Computed values

crystal & symmetry & case & functional & remark & result \\
\hline
bare (10-10) facet of hexagonal wurtzite ZnO & - & C atom (in C2H5; bonded to 3 H and C) of the adsorbed product of the step ZnEt2 → ZnEt* + Et*, coverage 0.75 per nm² & PBEsol ΔSCF on r2SCAN+rVV10 geometries & its lab check passed, but had no case like this; the product may have lower forms & core-level C 1s binding energy (from the vacuum level of the adsorbate-free surface, calibrated to one measured line) 289.37 eV \\
cubic GaAs & - & C replacing As next to a Ga monovacancy, net spin 2 μB at charge -2 and 1 μB at charge -3 & HSE06 + one-dimensional multiphonon theory & the pair isn't bound at some charges; other routes probably dominate; such values missed their lab check badly, and real capture can be far faster & direct multiphonon capture cross-section at 300 K (electron capture at charge -2) 2.6e-20 cm²; direct multiphonon capture cross-section at 150 K (electron capture at charge -2) 2.2e-22 cm²; direct multiphonon capture cross-section at 450 K (electron capture at charge -2) 1.8e-19 cm²; direct multiphonon capture coefficient at 300 K (electron capture at charge -2) 1.2e-12 cm³/s; activation energy of the capture cross-section near 300 K (electron capture at charge -2) 0.15 eV \\
(2×1)-reconstructed Si(100) surface with one Si–NH2 and one Si–H per dimer, all Si–NH2 on the same side of the row & - & I atom (bonded to Si) of intact adsorbed SiH2I2, coverage 0.85 per nm² & PBEsol ΔSCF on r2SCAN+rVV10 geometries & its lab check passed, but had no case like this; at best metastable, as a reacted form is lower & core-level I 3d5/2 binding energy (from the vacuum level of the adsorbate-free surface, calibrated to one measured line) 624.19 eV \\
wurtzite GaN & P63mc, no. 186 & Mn replacing Ga next to a Li interstitial defect, charge 0, spin 5/2, about Cs symmetry, nucleus: Mn with 4 N at 1.99 to 2.15 Å and 1 Li at 2.31 Å, part of the defect and with the most spin & PBEsol on HSE06 geometries & - & net spin on the atom (in its Voronoi cell) 4.295 electrons \\
amorphous indium zinc oxide with an atomic In:Zn ratio of 5:1 & - & O atom (bonded to 4 In at 2.16 to 2.45 Å), defect-free, quenched sample 3 & r2SCAN & such values missed their lab check; a learned potential made the glass & quadrupole coupling C_Q of ¹⁷O 3.34 MHz; field-gradient asymmetry η 0.59 \\
amorphous indium gallium oxide with an atomic In:Ga ratio of 2:1 & - & Ga atom (with a share of the trapped electrons; neighbours O at 1.85, 1.87 and 1.92 Å; nearest metal In at 2.68 Å; 1.71 Å from the defect) at an O vacancy (charge 0; the missing O was bonded to 2 In and 2 Ga; nearest metals In at 1.7 Å, Ga at 1.7 Å, In at 2.1 Å, Ga at 2.9 Å and Ga at 3.6 Å) & r2SCAN ΔSCF & not checked against measurements; a learned potential made the glass; includes a lasting rearrangement of the glass & core-level Ga 2p binding-energy shift (relative to its element's mean in the defect-free film) -0.34 eV \\
interstitial O near the interface of amorphous SiO2 on amorphous InGaZnO4 & - & 4.7 Å into the amorphous InGaZnO4 from interface 1, bonded to 1 Ga + 1 In + 1 O at charge +2, bonded to 2 Ga + 2 In at charge -2 & r2SCAN & one site in one model; includes a wider rearrangement of the stack; the defect moves or rebonds away from this site; not converged with the cell's size; the same calculation in HSE06 missed its lab check & effective correlation energy U (charge -1) -0.73 eV \\
aqueous conversion of [Fe(C2H3O2)2(H2O)4] (octahedral, quintet, ligand bound by 2 carboxyl O) to [Fe(C2H3O2)2(H2O)3] (octahedral, quintet, ligand bound by 3 carboxyl O) & - & balanced by liquid water; ligand, in any protonation state: acetate & PBE0-D3(BJ)/SMD//B3LYP-D4 with no outer waters & not checked against measurements & standard Gibbs energy change at 25 °C -1.4 kJ/mol \\
(110) face of bare niobium & - & ordered monolayer of the phosphonic acid C18H39O3P (R-PO(OH)2 → RPO3H* + ½ H2, R = octadecyl), 5.21 molecules per nm², 2 per cell & rev-vdW-DF2 & this kind of calculation missed its lab check; such tilts were far too large & mean tilt of the tails from the surface normal 26 degrees \\
bulk ZnTe (F-43m) in which 1.56% of the zinc sites are occupied by lithium (impurity density 2.8×10²⁰ cm⁻³) & - & periodic array of neutral dopants, at the undoped r2SCAN+rVV10 lattice, no spin-orbit coupling & TASK on r2SCAN geometries & the same calculation in HSE06 missed its lab check & computed change in the band gap (undoped host with as many holes in jellium) 0.000 eV; rise of the absorption edge (undoped host with as many holes in jellium) 0.199 eV; optical effective mass (undoped host with as many holes in jellium) 0.508 m_e; unscreened plasma energy (undoped host with as many holes in jellium) 0.869 eV \\
O at the coincidence interface of Cu(111) with two sheets of 2H-MoS2 & - & one solute atom per 1.04 nm², matched at 19:12 surface cells, rotated by 6.6°, MoS2 strained by -0.2% and -0.2% & r2SCAN+rVV10 & the same calculation in r2SCAN missed its lab check; an idealized interface, with no sites tried inside the MoS2 & Rice-Wang change in the work of separation per solute atom (negative if embrittling) (solute on the Cu fracture surface) -1.04 eV; change in the work of separation per area (solute on the Cu fracture surface) -0.16 J/m² \\
Si3≡Si• dangling bond near the HfO2/Si(001) interface & - & 0.7 Å into the Si from interface 2, the lower (001) face of Si against HfO2, total charge 0, reaction: Si-F + H2O → Si-OH + HF & HISS & one path at one site in one model; an end point may not be fully relaxed; the path dips below its start; the path dips below its end; not checked against measurements & reaction energy (final less initial state) 0.30 eV \\
N-on-O substitution near the SiO2/polar Al0.25Ga0.75N interfaces & - & 5.6 Å into the amorphous SiO2 from interface 1, the metal face, (0001), of Al0.25Ga0.75N against SiO2, at a site bonded to 2 Si & HSE06 & one site in one model; this method missed its lab check & isotropic N-14 hyperfine coupling of the atom with the most spin (charge state +1) 30.7 MHz \\
dehydrated a-SiO2 (strained, exposed Si sites, 1.4 free OH nm⁻²) & - & C atom (bonded to H, 2 C and Ru; one of 9 alike) of intact adsorbed (benzene)(1,3-cyclohexadiene)ruthenium, coverage 0.69 per nm² & PBEsol ΔSCF on r2SCAN+rVV10 geometries & not checked against measurements; one small patch, and a learned potential made the glass; the surface is metastable, as it has a lower form & core-level C 1s binding-energy shift (relative to C bonded to H, 2 C and Ru in gaseous Ru(C6H6)(chd), a mean over 9 such atoms) 1.98 eV \\
reaction Rh(EtCp)(chd)* → Rh(cyclo[C(CHCH3)CHCHCHCH])(chd)* + H* on Rh(111) precovered with 7.6 CO per nm² & - & 1.57 nm² cell, chd: 1,3-cyclohexadiene & harmonic transition-state theory on optB88-vdW//rev-vdW-DF2 & the same calculation in rev-vdW-DF2 missed its lab check on clean surfaces' barriers; may be too fast, as any rise to the separated fragments isn't counted & log10 of the forward rate constant in s⁻¹ (200 °C) 7.7; log10 of the forward rate constant in s⁻¹ (300 °C) 8.6; log10 of the forward rate constant in s⁻¹ (400 °C) 9.2 \\
the aqueous cleavage of the Ga-O bond of Ga(OH)2(H2O)-OSn(OH)3 (a cluster model of an oxide of In, Ga, Zn or Sn, such as IGZO or ITO) by OH⁻ & - & 3 further explicit waters, etchant at 1 mol/L, hydrolysis & ωB97M-V/C-PCM//B3LYP-D4 & this method missed its lab check; the metal has fewer neighbors than in many solids, so may react far more easily than its film; the metal may hold too few waters; ωB97M-V's barriers on metals are below measured ones; forms with a further bridge, which can be much lower, were left out & log10 of the Eyring rate per bond in s⁻¹ (25 °C, 1 mol/L of etchant) 8.0 \\